Simulation summary

TaMo3Te8, sheet; DFT (PBEsol); density of states within about 0.2 eV of the Fermi level: 0.550 states/eV per atom
ZrTaMn in Imma, -2% biaxial strain in the (010) plane; DFT (PBE); density of states within about 0.2 eV of the Fermi level: 0.796 states/eV per atom; energy relative to the unstrained cell: 12.54 meV/atom; mean in-plane stress, positive in tension: -5.713 GPa
WPI in P-6m2; PW91; density of states within about 0.2 eV of the Fermi level: 0.547 states/eV per atom
B2 TiRu in Pm-3m, +2.4% uniaxial strain along [110]; r2SCAN meta-GGA; density of states within about 0.2 eV of the Fermi level: 0.223 states/eV per atom; mean Fermi velocity: 7.333 10⁵ m/s; energy relative to the unstrained cell: 6.431 meV/atom; uniaxial stress, positive in tension: 6.324 GPa
SnVS4, freestanding sheet, +1% equibiaxial in-plane strain; r2SCAN meta-GGA; density of states within about 0.2 eV of the Fermi level: 0.335 states/eV per atom; spin polarisation near the Fermi level: 81.08 %; largest spin moment on one atom: 0.995 μB
Er in Fm-3m; r²SCAN+D4; density of states within about 0.2 eV of the Fermi level: 7.593 states/eV per atom; spin polarisation near the Fermi level: -81.29 %; largest spin moment on one atom: 2.681 μB [experiment: Er (phase not stated): ordered moment 9 μB (for Er, 4.2 K, neutron diffraction)]
B2 LiMg in Pm-3m; DFT (PBEsol); density of states within about 0.2 eV of the Fermi level: 0.413 states/eV per atom; mean Fermi velocity: 8.955 10⁵ m/s; shear modulus (Hill average): 17.31 GPa; Young's modulus (Hill average): 42.59 GPa; elastic constant C11: 36.79 GPa; elastic constant C12: 21.05 GPa
Ti in Im-3m; DFT (PBE); density of states within about 0.2 eV of the Fermi level: 2.299 states/eV per atom; mean Fermi velocity: 2.907 10⁵ m/s